Simulation summary

Task: estimate the r2SCAN+rVV10 result for monoclinic Li3Cu4S4 in P2/m, no. 10.
Answer: formation enthalpy -0.74 eV per atom

Q: What does DFT (r2SCAN) give for orthorhombic Hf2BeZnB in Amm2, no. 38?
A: The mass density is 10.61 g/cm^3, the energy relative to competing phases is 8 meV/atom, the cohesive energy Ec is 5.34 eV per atom and the density of states at the Fermi level is 0.32 per eV per atom.

Task: estimate the DFT (r2SCAN) result for orthorhombic Na2PtSe2 in Cmc21, no. 36.
Answer: electronic contribution to the dielectric constant 6.59, min ω_opt(Γ) 21 1/cm and highest phonon frequency at Γ with the non-analytical term correction 234 1/cm

Q: What does DFT (PBEsol) give for HoAgCdZn in F-43m?
A: The PBEsol orientation-averaged coefficient of linear thermal expansion α at room temperature in the full quasiharmonic approximation is 19.2 ppm/K, the fraction of the positive thermal expansion canceled by negative-Grüneisen modes at room temperature (PBEsol) is 0.0 % and the PBEsol-calculated average linear TEC mismatch with a 21 × 10⁻⁶ K⁻¹ target at room temperature is 3.8 ppm/K.

Task: estimate the r2SCAN, from the optical spectrum result for tetragonal Ca2MgCd2 in P4/mbm, no. 127.
Answer: ħω_p (Drude) 5.35 eV

Q: What does r2SCAN+rVV10 give for triclinic NbSeS3 in P-1, no. 2?
A: The effective mass of electrons is 0.72 mₑ.

Q: What does r2SCAN+rVV10 give for Pd2Te2I in P-3m1?
A: The highest Drude plasma frequency along any direction is 4.66 eV and the mean in-plane plasma energy ħω_p is 4.66 eV.

Task: estimate the DFT (r2SCAN) result for orthorhombic YBiMoO6 in Pca21, no. 29.
Answer: energy relative to competing phases 22 meV/atom

Q: What does r2SCAN+rVV10 give for monoclinic CaHgOCl2 in P21/m, no. 11?
A: The formation enthalpy is -1.89 eV per atom.

Task: estimate the hybrid DFT (HSE06) result for monoclinic CrOsAs4 in P2/m, no. 10.
Answer: calculated band gap 0.39 eV

Q: What does DFT (PBEsol) give for cubic Zr2CdTe in Fm-3m, no. 225?
A: The net magnetic moment μ is 0.00 μB/atom.

Task: estimate the DFT (r2SCAN) result for monoclinic VReO6 in Pm, no. 6.
Answer: net magnetic moment μ 0.00 μB/atom

Q: What does r2SCAN, averaged at 300 K give for monoclinic Sr3MgGe2O8 in C2/c, no. 15?
A: The average effective mass of holes is 5.16 mₑ.

Task: estimate the DFT (r2SCAN) result for orthorhombic Pa3Ru3Ga8 in Immm, no. 71.
Answer: mass density 10.31 g/cm^3, energy relative to competing phases 29 meV/atom, cohesive energy Ec 4.86 eV per atom and density of states at the Fermi level 0.47 per eV per atom

Q: What does DFT (r2SCAN) give for tetragonal TlMo2N4 in I-4, no. 82?
A: The mass density is 5.13 g/cm^3, the cohesive energy Ec is 4.82 eV per atom and the density of states at the Fermi level is 0.40 per eV per atom.

Q: What does DFT (r2SCAN) give for tetragonal Ca4CdO5 in P4/nmm, no. 129?
A: The calculated EP at the smallest direct gap is 0.15 eV.

Q: What does r2SCAN, of the electrons alone, at long wavelengths give for K2CuSb in Cmcm?
A: The n_max − n_min is 0.491 and the refractive index is 2.501.

Task: estimate the DFT (r2SCAN) result for tetragonal La2Lu3Pd2Ag2 in I4/mmm, no. 139.
Answer: volume 24.0 Å³/atom

Task: estimate the DFT (r2SCAN) result for tetragonal LiMgSn4 in P4/mmm, no. 123.
Answer: flat-surface solar absorptance 17 % and T_vis (daylight, 10 nm thick film) 14 %

Task: estimate the rev-vdW-DF2 result for SnAs2S in Pmn21.
Answer: volume 23.8 Å³/atom

Task: estimate the r2SCAN+rVV10 result for monoclinic Rb2Lu2HfO6 in Cm, no. 8.
Answer: mass density 7.12 g/cm^3, energy relative to competing phases 44 meV/atom and cohesive energy Ec 6.38 eV per atom

Q: What does r2SCAN+rVV10 give for tetragonal RbFeSe2 in P42/mmc, no. 131?
A: The formation enthalpy is -0.85 eV per atom.

Q: What does hybrid DFT (HSE06) give for Li2LaO2(OH) in P21/m?
A: The volume is 12.5 Å³/atom.

Q: What does DFT (r2SCAN) give for hexagonal LiTcN2 in P63/mmc, no. 194 (temperature: 300)?
A: The largest principal value of the r2SCAN BTE lattice thermal conductivity tensor at room temperature is 75.37 W m⁻¹ K⁻¹, the lattice thermal conductivity along the least conductive direction at room temperature (r2SCAN) is 15.97 W m⁻¹ K⁻¹, the lattice thermal conductivity anisotropy κ_max/κ_min at room temperature (r2SCAN) is 4.7, the r2SCAN-BTE orientationally averaged lattice thermal conductivity at room temperature in the isotopically pure limit is 56.51 W m⁻¹ K⁻¹, the r2SCAN average phonon linewidth-to-frequency ratio at room temperature is 0.9 % and the off-diagonal share of the lattice thermal conductivity at room temperature from r2SCAN Boltzmann transport is 0.0 %.